Simulation summary

ScAlN2 in P3m1 by r²SCANh → theoretical E$_{g}$ (direct) 3.936 eV
trigonal ordered In$_{0.5}$Al$_{0.5}$N in #156 by HSE06@PBE → theoretical E$_{g}$ (direct) 1.298 eV; vs measured: In0.5Al0.5N (alloy, wurtzite, P63mc): optical gap 2.56 eV (film, sputtered on sapphire, degenerate n-type 10^20-10^21 cm-3, Burstein-Moss shifted)
SnBiSbTe4, sheet, -1% biaxial strain in its plane by MACE-MPA-0 (machine-learned potential) → energy relative to the unstrained structure 1.162 meV/atom, average in-plane stress σ$_{2D}$ (+ tensile, − compressive) -0.783 N/m
CoNiCu in P3m1, +1.5% biaxial strain in the (10-10) plane by PET-OMat-S (machine-learned potential) → V/N 11.3 Å3/atom
magnesium alanate (MgAl$_{2}$H$_{8}$), sheet by HSEsol → valence band maximum below the vacuum level 8.65 eV
rock-salt niobium carbide in #225, constrained to the NbN lattice by r²SCAN → second-order elastic constant C$_{44}$ 188.7 GPa, ν$_{H}$ 0.240, polycrystalline longitudinal sound velocity 9.260 km s⁻¹, v$_{t}$ (polycrystal) 5.415 km s⁻¹, Debye temperature from elastic constants 810.5 K; vs measured: unstrained NbC (NaCl type, Fm-3m): Debye temperature 761 K (calorimetric); unstrained NbC (fcc, Fm-3m): Poisson's ratio 0.21; unstrained NbC (rock salt, Fm-3m): C44 150 GPa (single crystal)
monoclinic Li$_{2}$Pt$_{7}$Pd$_{7}$ in #8 by GGA-PBE → electronic density of states near the Fermi level (within about 0.4 eV) 1.083 states/eV per atom
C40 molybdenum disilicide, +2.4% [1$\bar{1}$00] uniaxial strain, lateral dimensions fixed by PET-OMAD-S (machine-learned potential) → energy relative to the unstrained structure 8.579 meV/atom, uniaxial stress (tension positive) 8.318 GPa
orthorhombic KBeN in #64 by GGA-PBEsol → average electron effective mass 0.41 mₑ
rhombohedral Hf$_{3}$N$_{2}$ in #160, +1.6% (10$\bar{1}$0) biaxial strain by CHGNet 0.3.0 (machine-learned potential) → V/N 14.3 Å3/atom
tetragonal La$_{2}$CH$_{2}$ in #119, under 2 GPa by r²SCAN → lattice parameter a 4.158 angstrom, lattice constant c 14.27 angstrom, density 3.928 g cm⁻³, mean nearest-neighbour distance 2.371 angstrom, smallest first-neighbour distance of hydrogen 2.343 angstrom, maximum first-shell H–neighbour separation r$_{max}$ 2.413 angstrom
trigonal Ta$_{5}$Cr$_{3}$Al$_{2}$C$_{6}$ in #156 by GGA-PBE (remark: doubtful) → electronic density of states near the Fermi level (within about 0.4 eV) 0.474 states/eV per atom